Computed values

* LiNbOsSn [F$\bar{4}$3m]: optB88-vdW lowest zone-centre optic mode frequency (negative when imaginary) 166.7 cm-1
* CoPtNi$_{4}$ [Pm]: EAM (force field) lowest zone-centre optic mode frequency (negative when imaginary) 88.40 cm-1
* Y$_{2}$CuZn$_{4}$Ga$_{3}$ [P$\bar{4}$m2]: PET-OMat-S (machine-learned potential) lowest zone-centre optic mode frequency (negative when imaginary) 47.79 cm-1
* VPdGa [P6$_{3}$/mmc]: HSE06 hybrid DFT (remark: not the ground state; doubtful) lowest zone-centre optic mode frequency (negative when imaginary) -144.1 cm-1
* HfTa$_{2}$SiC$_{4}$ [P3m1]: PET-OMAD-S (machine-learned potential) lowest zone-centre optic mode frequency (negative when imaginary) 51.98 cm-1
* CoPt$_{5}$Zn$_{4}$ [P4/mmm]: MACE-MPA-0 (machine-learned potential) lowest zone-centre optic mode frequency (negative when imaginary) 38.95 cm-1
* Cd$_{3}$Mg$_{3}$S$_{2}$Te$_{4}$ [P3m1]: PET-OMat-S (machine-learned potential) lowest zone-centre optic mode frequency (negative when imaginary) 21.12 cm-1
* PbSn$_{4}$O$_{9}$ [C2]: DFT (PBEsol) lowest zone-centre optic mode frequency (negative when imaginary) 25.04 cm-1, one-third of the trace of the high-frequency dielectric tensor 4.466, n$_{∞}$ (orientational average) 2.113
* GaAlPSb [P3m1]: r2SCAN meta-GGA lowest zone-centre optic mode frequency (negative when imaginary) 60.48 cm-1
* Sc3S4 [I-43d]: DFT (PBEsol) lowest zone-centre optic mode frequency (negative when imaginary) -64.78 cm-1
* MnIrCoGe [F-43m]: DFT (PBEsol) lowest zone-centre optic mode frequency (negative when imaginary) 182.1 cm-1
* Xe [P6$_{3}$/mmc], at p = 1.5 GPa: PET-OMat-S+D3(BJ) (machine-learned potential) lowest zone-centre optic mode frequency (negative when imaginary) 25.73 cm-1
* WCoGe [Pnma]: PET-OMat-S (machine-learned potential) lowest zone-centre optic mode frequency (negative when imaginary) 77.06 cm-1
* C$_{30}$H$_{10}$F$_{6}$N$_{2}$O$_{4}$S$_{2}$ [P2$_{1}$/c], at p = 2 GPa: r²SCAN+D3(BJ) lowest zone-centre optic mode frequency (negative when imaginary) 43.26 cm-1
* Ru$_{2}$RhNi$_{2}$Ti$_{5}$ [R$\bar{3}$m]: SevenNet-l3i5 (machine-learned potential) lowest zone-centre optic mode frequency (negative when imaginary) 62.99 cm-1
* AgNCO [R3m]: r2SCAN meta-GGA lowest zone-centre optic mode frequency (negative when imaginary) 57.10 cm-1, one-third of the trace of the high-frequency dielectric tensor 3.171, n$_{∞}$ (orientational average) 1.781, extraordinary minus ordinary refractive index 0.356
* layered hexagonal MgMoN$_{2}$, under biaxial strain of +3% in the (0001) plane, other dimensions fixed: DFT (PBEsol) lowest zone-centre optic mode frequency (negative when imaginary) 110.6 cm-1, one-third of the trace of the high-frequency dielectric tensor 12.35, n$_{∞}$ (orientational average) 3.515
* CmPt$_{2}$ [Fd$\bar{3}$m], at p = 6 GPa: r2SCAN meta-GGA lowest zone-centre optic mode frequency (negative when imaginary) 44.54 cm-1
* Pb3CdTe4 [R-3m]: GFN1-xTB (tight binding) lowest zone-centre optic mode frequency (negative when imaginary) 54.55 cm-1
* Ta$_{6}$MoW$_{4}$Ru [Imm2]: MACE-MPA-0 (machine-learned potential) lowest zone-centre optic mode frequency (negative when imaginary) 108.6 cm-1
* MoPtCo [P2$_{1}$/m]: DFT (PBEsol) lowest zone-centre optic mode frequency (negative when imaginary) 122.5 cm-1
* LaNiGa$_{5}$ [P4/mmm]: SevenNet-0 (machine-learned potential) lowest zone-centre optic mode frequency (negative when imaginary) 35.98 cm-1
* RuFe3Al4 [P4/mmm]: DFT (PBEsol) lowest zone-centre optic mode frequency (negative when imaginary) 121.7 cm-1
* SrRuO3 [P63mc]: MACE-MPA-0 (machine-learned potential) lowest zone-centre optic mode frequency (negative when imaginary) -146.4 cm-1
* HgCdSTe [R3m], under biaxial strain of +2% in the (0001) plane, other dimensions fixed: SG4 lowest zone-centre optic mode frequency (negative when imaginary) 23.37 cm-1
* Au$_{2}$AgSn [P4/mmm]: HSE12s lowest zone-centre optic mode frequency (negative when imaginary) 59.70 cm-1
* MnFe$_{5}$Cd$_{4}$ [P4/mmm]: DFT (PBEsol) (remark: doubtful) lowest zone-centre optic mode frequency (negative when imaginary) 47.40 cm-1
* Ni$_{3}$Fe$_{2}$Co [Amm2]: PET-OMat-S (machine-learned potential) lowest zone-centre optic mode frequency (negative when imaginary) 92.74 cm-1
* Nb2TaIrO8 [Imm2]: PET-OMat-S (machine-learned potential) lowest zone-centre optic mode frequency (negative when imaginary) 115.4 cm-1
* FeMn$_{2}$Pt$_{3}$ [P3m1]: MACE-MPA-0 (machine-learned potential) (remark: not the ground state) lowest zone-centre optic mode frequency (negative when imaginary) 39.08 cm-1
* Sc$_{5}$Ag$_{4}$Zn [P4/mmm]: PET-OMAD-S (machine-learned potential) lowest zone-centre optic mode frequency (negative when imaginary) 54.15 cm-1
* Na$_{2}$MgH$_{4}$ [I4/mmm]: HSE06 hybrid DFT lowest zone-centre optic mode frequency (negative when imaginary) 97.74 cm-1